[r2SCAN] Cr9Cd3S16 in P6_3mc, No. 186: maximum atomic magnetic moment μ_max = 2.98 Bohr magnetons, magnetic polarization J = 0.00 T, absolute value of the spin polarization at EF = 0.00 %, energy change from FM to the most stable non-FM ordering = -36.3 meV per magnetic atom
[r2SCAN] Mn3Cu2Se4 in Pna2_1, No. 33: maximum atomic magnetic moment μ_max = 4.35 Bohr magnetons, magnetic polarization J = 0.00 T, energy change from FM to the most stable non-FM ordering = -138 meV per magnetic atom
[r2SCAN] Ni2TcB2 in Pmmn, No. 59: compression modulus = 296 GPa
[HSE06+D3] SnFeNiMgSe4 in Pmm2, No. 25: formation energy = -0.72 eV per atom
[r2SCAN] RuCu2O6 in P1, No. 1: formation energy = -0.70 eV per atom
[r2SCAN] Mn5Ge in Cmmm, No. 65: D_calc = 6.90 g/cc, formation energy ΔEcp relative to the most competing phases = 23 meV per atom, cohesive energy of the solid = 3.42 eV per atom, total DOS at the Fermi energy = 0.66 per eV per atom
[HSE06] V4Ga2S7 in C2/m, No. 12: calculated bandgap = 1.43 eV
[DD-r2SCANH with spin-orbit coupling] Bi2O3 in Pnma, No. 62: DD-r²SCANH direct–fundamental gap difference Eg,dir − Eg = 0.53 eV
[r2SCAN+U] VO2(M) (remark: the magnetic order is undecided): maximum atomic magnetic moment μ_max = 0.82 Bohr magnetons, magnetic polarization J = 0.39 T, energy change from FM to the most stable non-FM ordering = 0.0 meV per magnetic atom
[r2SCAN+rVV10] ZnLa2S4 in P2_1/m, No. 11: atomic volume = 23.4 Å³/atom
[r2SCAN] V6Mo13N20 in P-31m: formation energy = -0.70 eV per atom
[r2SCAN] CoFeSb in F-43m, No. 216: formation energy = -0.03 eV per atom
[r2SCAN] MoCrSc2N5 in P3m1, No. 156: formation energy = -1.26 eV per atom
[HSE06 with spin-orbit coupling] HgB3H2 in Fmmm, No. 69: calculated bandgap = 0.00 eV
[r2SCAN] Os3Fe6TiY2B6 in R-3m, No. 166: maximum atomic magnetic moment μ_max = 2.06 Bohr magnetons, magnetic polarization J = 0.00 T, absolute value of the spin polarization at EF = 0.00 %
[r2SCAN] GaZn2CuS4 in I-4, No. 82: D_calc = 4.27 g/cc, formation energy ΔEcp relative to the most competing phases = 5 meV per atom, cohesive energy of the solid = 3.53 eV per atom
[r2SCAN+rVV10] Au2BaGe in I-42d, No. 122, (211) slab (remark: perhaps lowered by a distortion): surface energy = 0.40 J m⁻²
[r2SCAN+rVV10] SnCa2S4 in I-42m, No. 121, (001) slab: surface energy = 0.29 J m⁻²
[r2SCAN] Al2In3N5 in Pna2_1, No. 33: formation energy = -0.70 eV per atom
[r2SCAN+rVV10] SiTeSe in P4_2/nmc, No. 137: calculated bandgap = 0.64 eV
[r2SCAN+rVV10] Nb2SeS2 in P21/c: formation energy = -1.27 eV per atom
[r2SCAN+U] CuSiO3 in Pmma, No. 51: maximum atomic magnetic moment μ_max = 0.72 Bohr magnetons, magnetic polarization J = 0.00 T, energy change from FM to the most stable non-FM ordering = -7 meV per magnetic atom
[r2SCAN] AgRuTaO5 in Pc: magnetic moment per atom = 0.00 μB per atom
[r2SCAN+U] Ti2MnGeO6 in P-1, No. 2: magnetic moment per atom = 0.00 μB per atom
[r2SCAN+rVV10] PdFe2S4 in Imma, No. 74: formation energy = -0.47 eV per atom
[r2SCAN] FeCoSi4 in P4/mmm, no spin: atomic volume = 12.6 Å³/atom
[G0W0 with the Bethe-Salpeter equation (from r2SCAN)] Si2O3F2 in R-3m, No. 166: calculated G0W0+BSE optical gap = 8.75 eV, lowest direct excitonic transition energy from G₀W₀ and the Bethe–Salpeter equation = 8.76 eV, calculated excitonic binding energy entering the optical bandgap = 1.31 eV
[r2SCAN+U] CrPtYO5 in Pna2_1, No. 33: formation energy = -2.29 eV per atom
[r2SCAN] Pd2TiMg3 in Fd-3m, No. 227: D_calc = 5.11 g/cc, formation energy ΔEcp relative to the most competing phases = 14 meV per atom, total DOS at the Fermi energy = 0.54 per eV per atom
[r2SCAN+rVV10] PdCo4 in I4/m, No. 87, (100) slab: surface energy = 2.56 J m⁻²
[r2SCAN+U] ZnMnF4 in I41md: calculated minimum direct energy gap = 3.14 eV
[G₀W₀@HSE06] ZnHgLi2I4 in I-42m, No. 121: minimum direct energy gap Eg from HSE06-based G₀W₀ = 4.47 eV, smallest vertical gap relative to the band gap Eg, both from HSE06-based G₀W₀ = 0.22 eV